Computed values

[r2SCAN] (131) BaRe2Si2 surface [Fddd]: work function = 3.57 eV
[r2SCAN] (110) Ba3Sc2Ir2O12 surface [Pn-3m]: specific surface energy = 1.22 J m-2
[r²SCAN+D4] NbSe2I2 [C2/m]: bulk modulus K = 20 GPa
[r²SCAN with the gap of HSE06, with independent particles] MgPdF6 [R-3]: extinction coefficient k of the film at 193 nm = 0.96, refractive index n of the film at 193 nm = 2.07